{"formula": "BaRh2Ge2", "sg": "I4/mmm", "xc": "DFT (r2SCAN)", "ε_2^inter(3 eV)": 13, "ε_2^inter(5 eV)": 5.9}